Calculated properties

Re at the Ge position (Re_Ge) in A15 V3Ge (1 in every 8 substituted) was studied in TM, where its DOS within ~0.4 eV of EF equals 1.114 states/eV per atom.
Within r2SCAN, a neutral Mg-on-Ge antisite in SrMgZn2Ge2 [P-3m1] (24-atom cell) is found to have a DOS within ~0.4 eV of EF of 0.230 states/eV per atom.
Li substituting for W in WAs2 [C2/m] (1 in 12) was studied in TM, where its DOS within ~0.4 eV of EF equals 0.372 states/eV per atom.
Si at the In position (SiIn) in tetragonal Pd2ZnIn intermetallic [No. 123] (1 in every 8 substituted) was studied in r²SCAN+SOC, where its DOS within ~0.4 eV of EF equals 0.333 states/eV per atom.